Calculated properties

| formula | space group | case | functional | result |
|---|---|---|---|---|
| ZrTi2NiSi4 | Pm | W substituting for Ti (4-fold site), 25% W | HSE | near-Fermi-level density of states (DOS, window half-width ≈ 0.4 eV) 0.330 states/eV per atom |
| La<sub>4</sub>SbSe<sub>2</sub>S | No. 74 | (110) surface, 15.2 Å thin film | r²SCAN | E<sub>vac</sub> − E<sub>F</sub> 2.65 eV |